First-principles data

TiSiC2 in Pmn21
functional: HSE
remark: doubtful: it includes the strain energy of another functional's geometry
formation energy: -0.19 eV per atom

CrMo in Fd-3m, on the lattice of VMo
functional: r²SCAN
max. atomic spin moment m<sub>s</sub>: 0.000 μB

Mg<sub>2</sub>CuAl in No. 38
functional: rev-vdW-DF2
electronic density of states near the Fermi level (within about 0.2 eV): 0.328 states/eV per atom
avg. Fermi velocity v<sub>F</sub>: 8.834 10⁵ m/s

Mg2HgO3 in P42/mmc
functional: HSE
theoretical minimum direct energy gap: 1.984 eV

MgLuAu<sub>2</sub>Zn<sub>2</sub> in No. 164
functional: revTPSS
formation energy: -0.53 eV per atom

Pb2SeTe in P4/nmm, +2.4% biaxial strain in the (001) plane, other dimensions held
functional: SOGGA
min. optical phonon freq. at Γ (imag. as negative): -44.72 cm^-1

Sc3AlGeO8 in Cm
functional: LDA
remark: doubtful: it includes the strain energy of another functional's geometry
excess enthalpy over a mechanical mixture of C2/m Al<sub>4</sub>GeO<sub>8</sub> and C2/m Sc<sub>4</sub>GeO<sub>8</sub>: 44.94 meV/atom

Ti5NbCN5 in P3m1
functional: r²SCAN
V/N: 9.8 Å3/atom

BeCd<sub>3</sub>S<sub>2</sub>Se<sub>2</sub> in No. 160, (10-10)-plane biaxial strain: +1%, cell clamped out of plane
functional: r²SCAN
min. optical phonon freq. at Γ (imag. as negative): 30.75 cm^-1

Ag2In3Sn in Fmm2
functional: HSE
remark: doubtful
excess enthalpy over a mechanical mixture of I4/mcm AgIn<sub>2</sub> and I4/mcm AgSn<sub>2</sub>: -8.503 meV/atom

Rb<sub>2</sub>InGaS<sub>4</sub> in No. 10
functional: SevenNet-l3i5 (machine-learned potential)
V/N: 24.6 Å3/atom

CaYCu2Ge2 in P-3m1
functional: HSE
K<sub>0</sub>: 69 GPa

BaFe<sub>2</sub>PAs in No. 107
functional: r²SCAN
remark: without LO-TO splitting
highest-frequency Γ mode without LO–TO splitting: 415 cm^-1

AlPOTe<sub>3</sub> in No. 1
functional: HSE
theoretical energy band gap: 1.42 eV

RuCu<sub>2</sub>Al in No. 47
functional: PET-OMAD-S (machine-learned potential)
V/N: 12.4 Å3/atom

ThCdNAs in R-3m
functional: GGA-PBEsol
V/N: 20.2 Å3/atom